First-principles data

Task: estimate the r2SCAN+rVV10 with HSE06 band edges result for a Mg (10-11)/MgSiAs₂ (100) Schottky contact, lattice match 3 (remark: this method failed a lab check: a barrier's change between two metals on one substrate).
Answer: Ec − EF at the interface 0.545 eV and EF − Ev at the interface 1.21 eV

Q: What does r2SCAN+rVV10 with HSE06 band edges give for a Ti (0001)/GeAsSe (001) Schottky contact (remark: this method failed a lab check: a barrier's change between two metals on one substrate)?
A: The Ec − EF at the interface is 1.23 eV and the EF − Ev at the interface is 1.05 eV.

Q: What does r2SCAN+rVV10 with HSE06 band edges give for a TiAl₃ (001)/CaTiO₃ (010) Schottky contact (remark: this method failed a lab check: a barrier's change between two metals on one substrate)?
A: The Ec − EF at the interface is 0.269 eV and the EF − Ev at the interface is 3.66 eV.

Task: estimate the r2SCAN+rVV10 with HSE06 band edges result for Cr (110)/La₂O₃ (0001).
Answer: Ec − EF at the interface 0.828 eV

Task: estimate the r2SCAN+rVV10 with HSE06 band edges result for a Co₂Si (001)/AlN (11-20) Schottky contact (remark: this method failed a lab check: a barrier's change between two metals on one substrate).
Answer: Ec − EF at the interface 2.82 eV and EF − Ev at the interface 2.83 eV

Q: What does r2SCAN with HSE06 band edges give for TiSi on InP(110) (remark: this method failed a lab check: a barrier's change between two contacts on one III–V crystal; this method failed a lab check: a barrier's change between two nitrides or other such compounds on Si or Ge)?
A: The Ec − EF at the interface is 0.207 eV and the EF − Ev at the interface is 1.13 eV.

Task: estimate the r2SCAN+rVV10 with HSE06 band edges result for Fm-3m Cu(100) on P42/nmc ZrO2(001) (remark: this method failed a lab check: a barrier's change between two metals on one substrate).
Answer: Ec − EF at the interface 1.09 eV and EF − Ev at the interface 4.60 eV
As measured, Cu on ZrO2 has a Schottky barrier for electrons of 3.25 eV (ALD film on (100) Si, internal photoemission).

Q: What does r2SCAN+rVV10 with HSE06 band edges give for Fm-3m Al(110) on I-42d CuInSe2(110) (remark: this method failed a lab check: a barrier's change between two metals on one substrate)?
A: The Ec − EF at the interface is 0.107 eV and the EF − Ev at the interface is 0.634 eV.
Experiment gives Al on CuInSe2 a Schottky barrier for holes of 0.48 eV (ideality factor 5, C/V).

Q: What does r2SCAN+rVV10 with HSE06 band edges give for Fm-3m YSe(100) on P-3m1 CaCd2P2(10-11) (remark: this method failed a lab check: a barrier's change between two metals on one substrate)?
A: The Ec − EF at the interface is 0.101 eV and the EF − Ev at the interface is 1.52 eV.

Q: What does r2SCAN+rVV10 with HSE06 band edges give for a MgB₂ (0001)/cubic ZrO₂ (111) Schottky contact (remark: this method failed a lab check: a barrier's change between two metals on one substrate)?
A: The Ec − EF at the interface is 1.22 eV and the EF − Ev at the interface is 3.77 eV.

Task: estimate the r2SCAN+rVV10 with HSE06 band edges result for a Ta₂N (10-10)/cubic ZnS (110) Schottky contact (remark: this method failed a lab check: a barrier's change between two metals on one substrate).
Answer: Ec − EF at the interface 0.970 eV and EF − Ev at the interface 2.43 eV

Q: What does r2SCAN+rVV10 with HSE06 band edges give for a PdTe₂ (0001)/CaCN₂ (01-12) Schottky contact (remark: this method failed a lab check: a barrier's change between two metals on one substrate)?
A: The Ec − EF at the interface is 3.87 eV and the EF − Ev at the interface is 0.981 eV.

Task: estimate the r2SCAN+rVV10 with HSE06 band edges result for W (110)/tetragonal zirconia-structured ZrO₂ (101).
Answer: Ec − EF at the interface 1.67 eV

Q: What does r2SCAN+rVV10 with HSE06 band edges give for Tl (0001)/rutile-structured SiO₂ (110)?
A: The Ec − EF at the interface is 3.21 eV.

Task: estimate the r2SCAN+rVV10 with HSE06 band edges result for monolayer InSe in contact with Au (100) (remark: this method failed a lab check: a barrier's change between two contacts, against spectra).
Answer: Ec − EF at the interface 0.398 eV and EF − Ev at the interface 2.01 eV

Task: estimate the r2SCAN+rVV10 with HSE06 band edges result for a Ta₂C (01-11)/CaGa₄O₇ (110) Schottky contact, lattice match 2 (remark: this method failed a lab check: a barrier's change between two metals on one substrate).
Answer: Ec − EF at the interface 0.647 eV and EF − Ev at the interface 3.84 eV

Task: estimate the r2SCAN with HSE06 band edges result for a HfSi/Si (110) Schottky junction.
Answer: Ec − EF at the interface 0.339 eV and EF − Ev at the interface 0.780 eV
When HfSi on Si is measured, the Schottky barrier for electrons is 0.53 eV ((100) face, n-type Si, polycrystalline silicide).

Q: What does r2SCAN with HSE06 band edges give for a Pt/AlAs (110) Schottky junction (remark: this method failed a lab check: a barrier's change between two contacts on one III–V crystal; this method failed a lab check: a barrier's change between two nitrides or other such compounds on Si or Ge)?
A: The Ec − EF at the interface is 1.04 eV and the EF − Ev at the interface is 0.951 eV.
When Pt on AlAs is measured, the Schottky barrier for electrons is 1 eV ((110) face, 300 K, n-type, atomically clean surface, photoresponse).

Task: estimate the r2SCAN+rVV10 with HSE06 band edges result for monolayer WS2 on Mo(100) (remark: this method failed a lab check: a barrier's change between two contacts, against spectra).
Answer: Ec − EF at the interface 0.700 eV and EF − Ev at the interface 1.37 eV

Task: estimate the r2SCAN+rVV10 with HSE06 band edges result for a Bi₃Se₄ (0001)/BeO (10-10) Schottky contact (remark: this method failed a lab check: a barrier's change between two metals on one substrate).
Answer: Ec − EF at the interface 5.98 eV and EF − Ev at the interface 3.61 eV

Q: What does r2SCAN+rVV10 with HSE06 band edges give for a tetragonal YSi₂ (001)/CaSe (100) Schottky contact (remark: this method failed a lab check: a barrier's change between two metals on one substrate)?
A: The Ec − EF at the interface is 1.41 eV and the EF − Ev at the interface is 1.43 eV.

Q: What does r2SCAN+rVV10 with HSE06 band edges give for a LaS (100)/Bi₂SiO₅ (110) Schottky contact (remark: this method failed a lab check: a barrier's change between two metals on one substrate)?
A: The Ec − EF at the interface is -0.105 eV and the EF − Ev at the interface is 3.84 eV.

Task: estimate the r2SCAN+rVV10 with HSE06 band edges result for a PdCoO₂ (01-12)/InOF (101) Schottky contact (remark: this method failed a lab check: a barrier's change between two metals on one substrate).
Answer: Ec − EF at the interface 0.0494 eV and EF − Ev at the interface 3.09 eV

Task: estimate the r2SCAN+rVV10 with HSE06 band edges result for Fm-3m NbN(100) on P42/nmc HfO2(001) (remark: this method failed a lab check: a barrier's change between two metals on one substrate).
Answer: Ec − EF at the interface 1.53 eV and EF − Ev at the interface 4.78 eV